First-principles data

| Compound | Case | Functional | Remark | Zn 2p3/2 XPS binding energy referred to the vacuum level of the surface before adsorption and calibrated to a single measured peak [eV] |
|---|---|---|---|---|
| a-InGaZnO$_4$ with OH coverage of 6.9 nm⁻² | surface Zn atom (bonded to 4 O, and to O of the adsorbate; 2.4 Å below the adsorbate-free surface's top heavy atom) beside the adsorbed product of the step O-AlCl2* + H2O → O-AlCl(OH)* + HCl (earlier: AlCl3 monomer binds at O-H and loses Cl as HCl), coverage 0.86 per nm² | PBEsol ΔSCF on r2SCAN+rVV10 geometries | its lab check passed, but had no case like this; one small patch, and a learned potential made the glass; the surface is metastable, as it has a lower form; its calibration, in a metal, may not carry over; the product may have lower forms | 1025.63 |
| hydroxylated wurtzite ZnO(0001) surface with 5.6 OH per nm² in bridge sites | surface Zn atom (bonded to 3 O, and to O of the adsorbate; 1.3 Å below the adsorbate-free surface's top heavy atom; Zn-O 1.96 to 1.98 Å, Zn-adsorbate O 2.06 Å) beside intact adsorbed acetic acid, coverage 0.92 per nm² | PBEsol ΔSCF on r2SCAN+rVV10 geometries | the slab has an unscreened polarization field; the slab's own field lowers the top's lines by roughly 0.2 eV against the substrate's; its calibration, in a metal, may not carry over; at best metastable, as a reacted form is lower; a bond of the surface opens | 1024.44 |